r²SCAN run on YAl3O6 [R3], +0.8% uniaxial strain along [0001] finished: energy difference ΔE with respect to the unstrained lattice = 0.496 meV per atom, uniaxial stress σ (positive in tension) = 2.401 GPa
PET-OMat-S (machine-learned potential) run on CdZnSeTe [P3m1], (0001) in-plane biaxial strain of -0.5% finished: energy difference ΔE with respect to the unstrained lattice = 0.332 meV per atom, direction-averaged in-plane stress σip (positive for tension) = -0.356 GPa
r²SCAN run on PbSc2B2O7 [R32], uniaxially strained by +1% along [0001] finished: energy difference ΔE with respect to the unstrained lattice = 0.309 meV per atom, uniaxial stress σ (positive in tension) = 0.678 GPa
SevenNet-l3i5+D3(BJ) (machine-learned potential) run on CaZrO3 [P3m1], (0001) in-plane biaxial strain of -2% finished: energy difference ΔE with respect to the unstrained lattice = 10.11 meV per atom, direction-averaged in-plane stress σip (positive for tension) = -6.578 GPa
PBEsol+D3(BJ) run on kyawthuite (BiSbO4) [C2/c], sheared by +1.2% between the [010] and [001] axes finished: energy difference ΔE with respect to the unstrained lattice = 0.553 meV per atom, tangential stress = 1.152 GPa
GGA-PBEsol run on Be2ZnCdO4 [Pm], uniaxially strained by -1% along [100] finished: energy difference ΔE with respect to the unstrained lattice = 0.648 meV per atom, uniaxial stress σ (positive in tension) = -1.768 GPa
GGA-PBE run on Sr2GaTaO6 [I4/m], uniaxially strained by -3% along [001], zero transverse strain finished: energy difference ΔE with respect to the unstrained lattice = 10.38 meV per atom, uniaxial stress σ (positive in tension) = -9.336 GPa
GGA-PBEsol run on GeSc2Se2Te2 [I-4m2], +1.6% biaxial strain in the (001) plane finished: energy difference ΔE with respect to the unstrained lattice = 5.832 meV per atom, direction-averaged in-plane stress σip (positive for tension) = 2.392 GPa
MACE-MPA-0 (machine-learned potential) run on GaAlO3 [Pmn21], (001) in-plane biaxial strain of -1% finished: energy difference ΔE with respect to the unstrained lattice = 1.351 meV per atom, direction-averaged in-plane stress σip (positive for tension) = -1.494 GPa
GGA-PBEsol run on CaZn2P2 [P-3m1], (10-10) plane strained biaxially by +3%, remaining dimensions unchanged finished: energy difference ΔE with respect to the unstrained lattice = 16.47 meV per atom, direction-averaged in-plane stress σip (positive for tension) = 4.726 GPa
PBE+D3(BJ) run on rock-salt ZnO [Fm-3m], +4.5% biaxial strain in the (001) plane, other dimensions held finished: energy difference ΔE with respect to the unstrained lattice = 41.10 meV per atom, direction-averaged in-plane stress σip (positive for tension) = 13.01 GPa
GGA-PBE run on cubic SrTiO3 [Pm-3m], (110) in-plane biaxial strain of -1.2% finished: energy difference ΔE with respect to the unstrained lattice = 4.235 meV per atom, direction-averaged in-plane stress σip (positive for tension) = -4.446 GPa
GGA-PBE run on SnGeSiN4 [Pm], (100) in-plane biaxial strain of -1.5% finished: energy difference ΔE with respect to the unstrained lattice = 4.478 meV per atom, direction-averaged in-plane stress σip (positive for tension) = -3.567 GPa
RPBE run on beta-tin Si [I41/amd], uniaxially strained by +2.4% along [110] (remark: doubtful) finished: energy difference ΔE with respect to the unstrained lattice = 4.456 meV per atom
GGA-PBE run on InGaPSb [Pmm2], (100) in-plane biaxial strain of -2.4% finished: energy difference ΔE with respect to the unstrained lattice = 11.65 meV per atom, direction-averaged in-plane stress σip (positive for tension) = -2.715 GPa
GGA-PBEsol run on WS2, free-standing 2D crystal, +1% in-plane biaxial strain finished: energy difference ΔE with respect to the unstrained lattice = 2.982 meV per atom, avg. in-plane σ2D (tension > 0) = 1.791 N/m
MACE-MPA-0 (machine-learned potential) run on NbAlN2 [P-3m1], (0001) in-plane biaxial strain of +1.2% finished: energy difference ΔE with respect to the unstrained lattice = 5.427 meV per atom, direction-averaged in-plane stress σip (positive for tension) = 7.117 GPa
PET-OMat-S (machine-learned potential) run on AuInO2 [P63/mmc], -2.4% uniaxial strain along [11-20] finished: energy difference ΔE with respect to the unstrained lattice = 3.093 meV per atom, uniaxial stress σ (positive in tension) = -2.704 GPa
PET-OMAD-S (machine-learned potential) run on B2NP [R3m], (0001) in-plane biaxial strain of -0.8% finished: energy difference ΔE with respect to the unstrained lattice = 1.610 meV per atom, direction-averaged in-plane stress σip (positive for tension) = -3.789 GPa
PET-OMat-S (machine-learned potential) run on δ2-MoN, sheared by +4.5% between the [11-20] and [0001] axes finished: energy difference ΔE with respect to the unstrained lattice = 17.73 meV per atom, tangential stress = 12.35 GPa
r²SCAN run on Cu6SeS5 [Cm], -2.4% biaxial strain in the (010) plane (remark: doubtful) finished: energy difference ΔE with respect to the unstrained lattice = 9.269 meV per atom
PBE+D3 run on Bi3SbTe6 [R3m], -1.6% biaxial strain in the (0001) plane finished: energy difference ΔE with respect to the unstrained lattice = 3.840 meV per atom, direction-averaged in-plane stress σip (positive for tension) = -1.130 GPa
PET-MAD-S 1.6 (machine-learned potential) run on WSSe, free-standing 2D crystal, -0.8% in-plane biaxial strain finished: energy difference ΔE with respect to the unstrained lattice = 2.026 meV per atom, avg. in-plane σ2D (tension > 0) = -1.334 N/m
PET-MAD-S 1.6 (machine-learned potential) run on Hf2TiGeO8 [P2], uniaxially strained by +1.5% along [001] finished: energy difference ΔE with respect to the unstrained lattice = 0.760 meV per atom, uniaxial stress σ (positive in tension) = 1.308 GPa
SevenNet-l3i5 (machine-learned potential) run on Sr2TiSnO6 [I4/m], uniaxially strained by +3% along [001] finished: energy difference ΔE with respect to the unstrained lattice = 6.944 meV per atom, uniaxial stress σ (positive in tension) = 5.530 GPa
Vashishta (force field) run on ZB InP, uniaxially strained by -1.5% along [110] finished: energy difference ΔE with respect to the unstrained lattice = 1.507 meV per atom, uniaxial stress σ (positive in tension) = -1.273 GPa
GGA-PBEsol run on rutile SnO2 [P42/mnm], -0.8% uniaxial strain along [001] finished: energy difference ΔE with respect to the unstrained lattice = 0.772 meV per atom, uniaxial stress σ (positive in tension) = -2.491 GPa
EAM (force field) run on Fe6Co6PtNi [P4mm], +1% biaxial strain in the (100) plane finished: energy difference ΔE with respect to the unstrained lattice = 0.961 meV per atom, direction-averaged in-plane stress σip (positive for tension) = 1.352 GPa
PET-OMat-S (machine-learned potential) run on Ti2TaNbO8 [Pm], +2.4% biaxial strain in the (100) plane finished: energy difference ΔE with respect to the unstrained lattice = 10.61 meV per atom, direction-averaged in-plane stress σip (positive for tension) = 6.056 GPa
GFN1-xTB (tight binding) run on In3AlN4 [R3m], (0001) plane strained biaxially by +1.6%, remaining dimensions unchanged finished: energy difference ΔE with respect to the unstrained lattice = 4.602 meV per atom, direction-averaged in-plane stress σip (positive for tension) = 2.762 GPa
SevenNet-l3i5 (machine-learned potential) run on B2 TiRu [Pm-3m], -1.6% biaxial strain in the (110) plane finished: energy difference ΔE with respect to the unstrained lattice = 6.922 meV per atom, direction-averaged in-plane stress σip (positive for tension) = -4.792 GPa
GGA-PBEsol run on HfTi3O8 [P-4m2], (100) in-plane biaxial strain of +0.5% finished: energy difference ΔE with respect to the unstrained lattice = 0.467 meV per atom, direction-averaged in-plane stress σip (positive for tension) = 1.523 GPa